Calculations on a N<sub>i</sub> center in boron nitride (BN) [F-43m] (charge +1, spin 1, about D2d symmetry, nucleus: B with 4 N at 1.54 to 1.57 Å, 3.6 Å from the atom with the most spin, mean of 8 alike) with HSE06 (remark: in a test radical the isotropic part was over 25% off the all-electron value) yield a smallest-magnitude ¹¹B A-tensor principal component of 2.03 MHz, a middle ¹¹B hyperfine tensor eigenvalue (ordered by magnitude) of 2.09 MHz, a boron-11 HFC principal value (largest in magnitude) of 4.25 MHz and a core-polarization contribution to the ¹¹B isotropic hyperfine coupling constant of -0.39 MHz.